DFT results

According to DFT-r2SCAN, Ni5Co2Fe (P2/m) has a mean separation ⟨d⟩ between cobalt and its 12 closest neighbors of 2.475 Å and a mean separation ⟨d⟩ between iron and its 12 closest neighbors of 2.484 Å.